Calculated properties

When a (11-20) slab of ScGaZnO4 (R3m) (slab thickness = 6.5 Å) is calculated with GGA-PBEsol, the surface energy per unit area is 1.11 J/m2.
When a sheet of GeSe is calculated with GGA-PBE, the electron effective mass m* is 0.20 mₑ.
When a (0 1 0) slab of marcasite iron ditelluride (Pnnm) (slab thickness = 9.2 Å) is calculated with GGA-PBE (remark: doubtful), the mean density of states in a window of roughly ±0.2 eV centred on EF is 0.883 states/eV per atom.
When a (11-20) slab of TlAlPAs (P3m1) (slab thickness = 8.2 Å) is calculated with GGA-PBEsol, the IP is 5.19 eV.
We ran r²SCAN on a slab cut parallel to the (100) plane of TaW (thickness ≈ 10 Å, Mo substituted for the outermost Ta) and found that its workfunction is 3.95 eV.
We ran GGA-PBEsol on an isolated sheet of HfSnMoS6 (remark: doubtful: the gap is so narrow that the bands may be inverted) and found that its electron effective mass m* is 0.41 mₑ.
We ran revTPSS on Ta3Al3C5 (Cm) and found that its mean density of states in a window of roughly ±0.4 eV centred on EF is 0.276 states/eV per atom.
When the (001) surface of Ag (Fm-3m) (10.1 Å film) is calculated with SevenNet-0 (machine-learned potential), the surface energy per unit area is 0.84 J/m2. In experiments on Ag (Fm-3m), the mean surface energy is 1.14 J/m² (crystal-vapor).
When CaLa3 (Pm-3m) is calculated with GGA-PBE, the cell volume per atom is 37.9 A^3/atom.
We ran DFT-LDA on the point defect P_S (site 2 of 2) in 4H-zinc sulfide (1 out of 16) and found that its substitutional energy is 2.46 eV.
We ran RPBE on Pd6Bi3SbSe4 (Cm) and found that its cell volume per atom is 23.1 A^3/atom.
When the neutral point defect Al_Cu in Pt2CuAl (P4/mmm) (32 atoms/cell) is calculated with GGA-PBE, the average displacement of first-nearest-neighbor atoms away from the defect site is 0.007 Å and the displacement d_max of the most displaced host atom is 0.093 Å.
When Ge substituting for Al (4-fold site) in Pt3Al7 (Im-3m) (3.57% Ge) is calculated with DFT-LDA, the mean density of states in a window of roughly ±0.4 eV centred on EF is 0.243 states/eV per atom.
We ran r²SCAN on a (10-11) slab of titanium dioxide (P3121) (slab thickness = 3.9 Å) (remark: doubtful) and found that its mean nearest-neighbour distance is 1.866 Å and its separation of the closest pair of atoms is 1.862 Å.
When a (11-20) slab of In2Ga2AlP5 (R3m) (slab thickness = 6.0 Å) is calculated with DFT-LDA, the calculated direct band gap is 0.583 eV.
When a (10-10) slab of hcp copper (P63/mmc) (slab thickness = 13.1 Å) is calculated with GGA-PBEsol, the workfunction is 4.77 eV. Measurements on Cu (fcc, Fm-3m) find a work function of 4.6 eV.